First-principles data

Formula  System  Functional  Remark  Initial-state Hf 4f core-level shift ΔEB with respect to the perfect crystal for the atom at 2.7 Å from the defect centre [eV]  Initial-state Hf 4f core-level shift ΔEB with respect to the perfect crystal for the atom at 2.9 Å from the defect centre [eV]  Initial-state Hf 4f core-level shift ΔEB with respect to the perfect crystal for the atom at 3.1 Å from the defect centre [eV]
baddeleyite-type HfO2  nearest-neighbor S_O–Sr_Hf pair, charge 0, on the O site with 3 Hf at 2.04 to 2.14 Å  r²SCAN  such values missed their lab check, which had only other elements  0.31  0.28  -0.13